## HfO2 (Pca21, #29), vacancy–magnesium defect pair (V_O–Mg_Hf)
r²SCAN results
E_bind (positive means attraction) for (Mg_Hf-V_O)^0 from Mg_Hf^2- + V_O^2+: 1.52 eV
E_bind (positive means attraction) for (Mg_Hf-V_O)^1- from Mg_Hf^2- + V_O^1+: 0.81 eV
E_bind (positive means attraction) for (Mg_Hf-V_O)^2- from Mg_Hf^2- + V_O^0: 0.10 eV
E_bind (positive means attraction) for (Mg_Hf-V_O)^4- from Mg_Hf^2- + V_O^2-: -0.48 eV

## cassiterite (SnO2), indium–fluorine defect pair (In_Sn–F_O)
HSE results
E_bind (positive means attraction) for (F_O-In_Sn)^1+ from F_O^1+ + In_Sn^0: 0.44 eV
E_bind (positive means attraction) for (F_O-In_Sn)^0 from F_O^1+ + In_Sn^1-: 0.72 eV

## theta-Al2O3, fluorine–fluorine defect pair (F_O–F_O)
r²SCAN results
E_bind (positive means attraction) for (F_O-F_O)^2+ from F_O^1+ + F_O^1+: -0.40 eV
E_bind (positive means attraction) for (F_O-F_O)^0 from F_O^1- + F_O^1+: 1.19 eV
E_bind (positive means attraction) for (F_O-F_O)^1- from F_O^1- + F_O^0: 1.36 eV
E_bind (positive means attraction) for (F_O-F_O)^2- from F_O^1- + F_O^1-: 0.76 eV

## α-quartz SiO2 (P3221, #154), lithium–nitrogen defect pair (Li_i–N_O)
PBE0 results
E_bind (positive means attraction) for (N_O-Li_i)^1+ from N_O^0 + Li_i^1+: 0.14 eV
E_bind (positive means attraction) for (N_O-Li_i)^0 from N_O^1- + Li_i^1+: 1.57 eV

## zinc-blende ZnSe, vacancy–aluminum defect pair (V_Zn–Al_Zn)
HSE results
remark: the host may rearrange around Al_Zn–v_Zn(+1)
E_bind (positive means attraction) for (Al_Zn-V_Zn)^1+ from Al_Zn^1+ + V_Zn^0: 0.28 eV

## m-ZrO2, lanthanum–lanthanum defect pair (La_Zr–La_Zr)
HSE results
E_bind (positive means attraction) for Fermi level in the middle of the gap: -0.05 eV
E_bind (positive means attraction) for Fermi level at the conduction band minimum: -0.05 eV

## ZnGaInO4 (P2/m, #10), fluorine–tin defect pair (F_i–Sn_In), atomically ordered alloy
r²SCAN results
remark: Sn_In–F_i(0) is lower with its parts further apart; Sn_In–F_i can rearrange into a lower defect; F_i can rearrange into a lower defect
E_bind (positive means attraction) for (Sn_In-F_i)^0 from Sn_In^1+ + F_i^1-: 0.20 eV

## monoclinic Ga2O3, hydrogen–lithium defect pair (H_i–Li_Ga)
r²SCAN results
remark: the host may rearrange around Li_Ga–H_i(+2)
E_bind (positive means attraction) for (Li_Ga-H_i)^2+ from Li_Ga^1+ + H_i^1+: 0.13 eV